compound & space group & system & theory & remark & result \\
\hline
3-layer MoSe$_2$ slab with the stacking sequence AbA-CaC-AbA & - & site order bottom to top, uppercase = anion, E$_{ext}$ = D/ε0 along +z (up), fixed ions & rev-vdW-DF2 & not checked against measurements & calculated E$_g$ at 2 V/nm 0.947 eV \\
the reaction (CH3)3CNH2* → (CH3)3CNH* + H* on Al-terminated Al3Ta(110) & - & - & RPBE//rev-vdW-DF2 & - & forward barrier E$_a$,fwd, referenced to the adsorbed reactant 1.29 eV; transition-state level on the energy profile, with the gas-phase reactant as zero 0.85 eV \\
In-Ga-O in the amorphous phase (In:Ga at. ratio 1:2) & - & O atom (bonded to 1 In and 2 Ga at 1.84 to 2.21 Å), quenched, defect-free, sample ID 2 & r²SCAN with semicore states & such values missed their lab check; a learned potential made the glass & ¹⁷O quadrupolar coupling constant C_Q -2.90 MHz \\
CaTiO$_3$ perovskite & - & epitaxial (110) film, in-plane biaxial strain of -2%, orthorhombic Pnma, pseudocubic cell with a ≤ b & PBEsol on r²SCAN+rVV10 geometries & not checked against measurements & average a-axis dynamical effective charge of oxygen -3.11 e; mean O BEC along b -3.11 e; average Born effective charge of O along the c axis -3.17 e \\
freestanding HfO$_2$ membrane with (112) faces and 8 cation layers, derived from the tetragonal P42/nmc polymorph & - & planes indexed using lattice constants 3.6, 3.6, 5.2 Å, after adsorption of 3 H$_2$O on each face of the 36 Å² cell & r²SCAN on r²SCAN+rVV10 geometries & the same calculation in r2SCAN+rVV10 missed its lab check; it may have no barrier to the lower form; only metastable & E$_{surf}$ (mean of both faces, relative to the crystal and free H2O at 0 K) -0.24 J/m^2; adsorption energy per H$_2$O relative to the bare film (negative if favorable) -1.567 eV \\
Be-doped wurtzite Al$_{0.67}$Sc$_{0.33}$N with 6.25% cation substitution and compensating N vacancies on 2.08% of N sites & - & stress-free, single Al$_{29}$Sc$_{16}$Be$_3$N$_{47}$ special quasirandom structure, collective polarization reversal through the hexagonal-BN-like intermediate & PBEsol & not checked against measurements & energy barrier for polarization reversal 66.9 meV per formula unit; relative energy of the reversed state (initial state = 0, dopants not redistributed) 28.6 meV per formula unit; c-axis spontaneous polarization, half the polarization change on switching 103.3 μC cm⁻² \\
hexagonal zinc monoxide & No. 186 & (0001) I1 intrinsic stacking fault, ε$_∥$ = +2% (biaxial, in-plane, tension positive), repeat distance 48 Å & r2SCAN & not checked against measurements & calculated narrowing of the energy gap E$_g$ 0.041 eV; ΔE$_{VBM}$ (E$_{VBM}$ minus that of the perfect crystal) 0.025 eV; CBM shift relative to the perfect crystal -0.016 eV \\
an isolated pair of neutral Pd and Hg atoms & - & lowest electronic state found, head-on collision, by centre-of-mass energy & scalar-relativistic PBE0 & not checked against measurements & turning-point distance for a collision energy of 1000 eV 0.749 Å; turning-point distance for a collision energy of 3000 eV 0.551 Å \\
cubic nickel monoaluminide & No. 221 & vacancy-mediated Rh diffusion, replacing aluminum, with an aluminum-site vacancy as its partner & optB86b-vdW on r²SCAN geometries & the same calculation in r2SCAN missed its lab check; a lower, disordered structure isn't counted; an upper bound & activation energy of diffusion at a fixed vacancy concentration 1.76 eV \\
clean tungsten (110) surface & - & inhibitor layer of acetic acid (bound by AcOH → C2H3O2* + ½ H2), lateral cell area: 1.48 nm² & rev-vdW-DF2//r²SCAN+rVV10 & r2SCAN+rVV10 missed its lab check on layers' densities and losses & reaction energy per added molecule from 4.7 to 6.1 per nm² -2.31 eV; reaction energy per added molecule from 6.1 to 6.7 per nm² -2.08 eV; reaction energy per added molecule from 6.7 to 7.4 per nm² -0.48 eV; reaction energy per added molecule from 7.4 to 8.1 per nm² 1.44 eV \\
two-atom system of uncharged Pd and Lu in free space & - & zero of energy at infinitely separated atoms, lowest electronic state obtained & scalar-relativistic r²SCAN & not checked against measurements & interaction energy ΔE$_{int}$ at 0.8 Å 622.9 eV; interaction energy ΔE$_{int}$ at 0.9 Å 364.9 eV; interaction energy ΔE$_{int}$ at 1 Å 217.8 eV; interaction energy ΔE$_{int}$ at 1.1 Å 132.2 eV; interaction energy ΔE$_{int}$ at 1.2 Å 80.81 eV; interaction energy ΔE$_{int}$ at 1.3 Å 49.14 eV \\
amorphous InGaZnO4 & - & O atom (of a hydroxyl; neighbours Ga at 1.94 Å (which has 5 O), Zn at 2.25 Å (5 O), In at 2.39 Å (5 O); H at 0.969 Å; 0.97 Å from the defect) at an O vacancy holding two H (charge +2; as one H on metal and a hydroxyl; the missing O was bonded to 3 In and 1 Zn; nearest metals In at 2.0 Å, In at 2.3 Å, In at 2.4 Å, Zn at 2.4 Å and Zn at 3.0 Å) & r2SCAN & not checked against measurements; a learned potential made the glass; without the cell's charged background, about 0.2 eV higher per unit of positive charge; with the core hole its sign may differ & initial-state contribution to the O 1s binding energy shift from the average over O atoms in the defect-free film 1.26 eV; initial-state contribution to the O 1s binding energy shift, referenced to the same atom with no defect present 1.65 eV \\